First-principles data

PBEsol run on ordered Ag3Ta0.5Nb0.5Te4 (P-4m2), Pb_Ag defect (site 1 of 3), 1 in 12 (remark: doubtful) finished: largest spin moment on one atom = 0.088 μB
HSE06 run on Y3Co (Pnma), (100) surface, 6.9 Å film finished: calculated band gap = 0.00 eV [experimental value: bulk Y3Co (Pnma): band gap = 0 eV (a metal, no gap)]
PBEsol run on Co3Pd (Pm-3m) finished: volume = 11.6 Å³ per atom
SG4 run on Hf6NiTe2 (P31m), Ni_Hf× defect (14-fold site), 27-atom cell finished: density of states within about 0.4 eV of the Fermi level = 0.643 states/eV per atom
r²SCAN run on Ba2Zn4Ga3Ge (C222), Hg_Ga defect (5-fold site), 1 in 9 finished: density of states within about 0.4 eV of the Fermi level = 0.421 states/eV per atom
LDA run on ZrSnSe4, nanosheet (remark: doubtful) finished: ionization potential = 5.64 eV
WC run on RuCuGa2 (P4/mmm), (110) slab, 8.8 Å film finished: work function = 4.63 eV
HISS run on Cs2AuMnBr6 (I4/mmm), (100) slab, 7.7 Å film finished: calculated band gap = 2.11 eV
PBEsol run on GdAlH6 (R-3m) finished: calculated band gap = 1.44 eV
r²SCAN run on Fe2Co3Pt3Ni4 (P-1) finished: volume = 12.2 Å³ per atom
HSEsol run on PtAg (R-3m), (10-11) slab, 9.6 Å film finished: work function = 4.78 eV
r²SCAN run on K3HWOS4 (Pmn21), vanadium on the W site, 1 in 4 finished: net spin moment of the cell = 1 μB, largest spin moment on one atom = 0.244 μB
LDA run on Zr4Co7Ge6 (Im-3m), Cd substituting for Zr, 1 in 8 finished: density of states within about 0.4 eV of the Fermi level = 0.515 states/eV per atom
PET-OMat-S (machine-learned potential) run on PdNiSn2 (P4mm) finished: volume = 18.3 Å³ per atom
HSE06 run on V2TaNbO8 (Immm) (remark: doubtful: it includes the strain energy of another functional's geometry) finished: energy of formation = -2.80 eV per atom
SOGGA run on La2Co3PtAs4 (P-4m2), V_As× defect (site 3 of 3), 30-atom cell, from the pure elements (remark: doubtful: it includes the strain energy of another functional's geometry) finished: defect formation energy = 4.45 eV